formula & space group & case & method & remark & result \\
\hline
Si3H8 on Si-terminated IrSi(011) (cell axes b < a < c) pre-covered with 7.6 Cl/nm² & - & slab area 1.57 × 10⁻¹⁴ cm² per cell & optB88-vdW//rev-vdW-DF2 & the same calculation in rev-vdW-DF2 missed its lab check on clean surfaces; an adsorbed state may be short-lived; it may split as it lands; it binds differently on the clean surface & change in adsorption energy relative to the clean surface (positive = weaker binding) 0.11 eV \\
initially clean Si(100)-p(2×2) (asymmetric dimers) with 6.8 HF/nm² added & - & recoil ejection of H from the surface, T = 0 K, cell area A = 1.18 nm², E_recoil = 3.729 eV, outward and ⊥ surface, H bound to 1 surface Si, height −1.88 Å relative to the topmost atom, single trajectory & r2SCAN molecular dynamics & - & net potential-energy increase ΔEp after 42.91 fs 3.55 eV; net potential-energy increase ΔEp after 53.41 fs 3.54 eV; net potential-energy increase ΔEp after 62.41 fs 3.54 eV \\
In-Ga-Zn oxide (amorphous, 5:1:6 metal atomic ratio) & - & O atom (bonded to 1 In and 3 Zn; 3.32 Å from the defect) at an O vacancy (charge 0; the missing O was bonded to 4 Zn; nearest metals Zn at 1.6 Å, Zn at 1.6 Å, Zn at 1.7 Å, Zn at 2.1 Å and Ga at 3.5 Å) & r2SCAN & not checked against measurements; a learned potential made the glass; with the core hole its sign may differ & initial-state O 1s core-level shift (CLS) from the mean O binding energy in the defect-free film -0.10 eV; initial-state O 1s core-level binding energy shift relative to the same atom in the defect-free structure -0.31 eV \\
single Au atom adsorbed on Cu(100) at a biaxial strain of −1.5% & - & - & PBEsol & not checked against measurements & Ed (hopping, easiest direction) 0.581 eV; exchange-mechanism migration barrier of the adatom at the surface 1.088 eV \\
elementary step SiH2I2* → SiHI2* + H* on CoSi(100) (Co/Si termination, Cl precoverage 8.5 nm⁻²) & - & slab area 1.17 × 10⁻¹⁴ cm² per cell & harmonic transition-state theory on r2SCAN+rVV10//rev-vdW-DF2 & the same calculation in rev-vdW-DF2 missed its lab check on clean surfaces' barriers; the layer rearranges into a higher form than its reference, and a lower one may exist; the slab's lower magnetic state isn't used & log10 γ (reaction probability per gas-phase collision with the surface, no blocking by the layer, 300 °C) -14.8 \\
wurtzite gallium nitride & - & (F_N–Li_Ga) defect complex, charge 0, atom: Li with 3 N at 1.96 to 1.98 Å and 1 F at 2.23 Å, part of the defect & r2SCAN ΔSCF & such values missed their lab check, which had only other elements & Li 1s core-level binding energy shift relative to substitutional Li on the Ga site in charge state -2 1.43 eV; Li 1s initial-state CLS vs. Li_Ga (q = -2) 1.32 eV; final-state component of the Li 1s CLS (vs. Li_Ga with q = -2) 0.11 eV \\
a (110) superlattice of perovskite SrTiO3 and SrHfO3 & - & 2 and 2 cation planes in turn, stress-free & r2SCAN+rVV10 & not checked against measurements & E − 0.5 E(perovskite SrTiO3) − 0.5 E(perovskite SrHfO3) 74.2 meV per formula unit \\
Cu-site Sb in amorphous Cu50Ta50 & - & mean value over the sites sampled & RPBE on r2SCAN geometries & not checked against measurements; a learned potential made the glass; only 1 site gave a value; sites were chosen for an easy hop of the host's atom & Eb(solute–V_Cu), neighbouring pair, positive for attraction 0.15 eV; jump barrier into an adjacent copper vacancy 1.04 eV \\
Al3Hf & I4/mmm & freestanding 0.44-nm-diameter nanowire oriented along the [001] direction, D0₂₂ phase, 8 atoms per 1D cell, Al6Hf2, 300 K, j ∥ wire axis & PBEsol on rescaled r2SCAN geometries & not checked against measurements; partly reconstructed from the ideal cut; very sensitive to the Fermi level & ballistic conductance 1.15 G₀; area-normalized ballistic conductance 0.581 ×10¹⁵ S/m²; (G_bal/A)/(G_bal/A)_bulk 1.23; conductivity relative to bulk at the same constant relaxation time 0.850; relative contribution of the majority spin channel to the total ballistic conductance 45 % \\
In-Ga-Zn oxide (amorphous, 1:4:1 metal atomic ratio) & - & Ga atom (bonded to 4 O; 3.02 Å from the defect) at an O vacancy holding two H (charge +2; as one H on metal and a hydroxyl; the missing O was bonded to 2 Ga and 1 Zn; nearest metals Ga at 1.9 Å, Ga at 2.2 Å, Zn at 2.6 Å, Ga at 3.0 Å and Ga at 3.6 Å) & r2SCAN & such values missed their lab check; a learned potential made the glass & C_Q(⁷¹Ga) -11.0 MHz; quadrupolar asymmetry parameter ηQ 0.48 \\
amorphous In-Zn-O with In:Zn = 1:2 & - & O atom (neighbours Zn at 1.97 Å (which has 4 O), Zn at 2.01 Å (4 O), In at 2.15 Å (6 O), Zn at 2.20 Å (4 O); 3.18 Å from the defect) at an O vacancy (charge 0; the missing O was bonded to 2 In and 2 Zn; nearest metals In at 1.7 Å, Zn at 2.1 Å, Zn at 2.4 Å, In at 2.6 Å and Zn at 3.2 Å), convolved with a 1 eV broadening function, energies calibrated on the observed peak of ZnO & r2SCAN with half a core hole & not checked against measurements; a learned potential made the glass; it may ionize in a larger cell & X-ray absorption cross-section σ at O K-edge peak 1 of 5 0.97 Mb; σ_abs at O K-edge peak 2 of 5 0.89 Mb; oxygen K-edge X-ray absorption cross section at peak 3 of 5 0.76 Mb; O K-edge XAS intensity at the top of peak 4 of 5 (as a cross section) 1.01 Mb; O K-edge XAS intensity at the top of peak 5 of 5 (as a cross section) 0.53 Mb \\
aqueous half-reaction [SnCl2(H2O)4]²⁺ + 2 e⁻ ⇌ [SnCl2(H2O)] + 3 H2O & - & - & PBE0-D3(BJ)/SMD//B3LYP-D4 with 12 explicit outer waters & the method's mean absolute error on like measurements is 0.19 V & standard electrode potential relative to the standard hydrogen electrode (SHE) 0.37 V \\
HfZrO4 (HZO) & Pc & (Ga_Hf–Sc_Hf) defect complex, polar orthorhombic phase, Hf and Zr in alternate (001) planes, charge -1, spin 1/2, about C1 symmetry, nucleus: Sc with 7 O at 2.05 to 2.41 Å, part of the defect, 2.41 Å from the atom with the most spin & PBEsol on HSE06 geometries & not checked against measurements; this charge is never the stable one; the sign means little, as η is near 1 & ⁴⁵Sc quadrupolar coupling constant CQ 14.4 MHz \\
the gas-phase oxidative addition Rh(hfac)(CO)2 + CH3OH → RhH(CH3O)(hfac)(CO)2 & - & hfac: hexafluoroacetylacetonate & PBE0-D3(BJ)//ωB97X-D3(BJ) & the same calculation in ωB97M-V missed its lab check on activation energies & enthalpy barrier at 298 K with respect to the free reactants on the singlet potential energy surface 173.6 kJ mol⁻¹ \\
rearranged form of fluorinated wurtzite ZnO(10-10), with F, after replacing 0.7 O per nm² by 2 F each & - & reaction O(surface) + 2 HF(g) → 2 F(surface) + H2O(g), 1.34 nm² cell & rev-vdW-DF2//r2SCAN+rVV10 & not checked against measurements & coverage-averaged reaction energy, 0 → this coverage -0.61 eV \\
Ru(0001), with a quarter layer of O in hcp hollows (2×2) & - & band of the antisymmetric Pt-C stretch of CH3 bonded to Pt (mixed with the skeletal bend at CH bonded to two C and Pt; 3 modes per cell) at the reacting site after the step Pt(MeCp)Me3 → C9H15Pt* + H* (Pt(MeCp)Me3 dissociates at a C-H bond of the ring's methyl), computational cell 1.0 nm² in area & rev-vdW-DF2 & such values missed their lab check in r2SCAN+rVV10; the product may have lower forms & mean harmonic wavenumber weighted by IR intensity 525 1/cm \\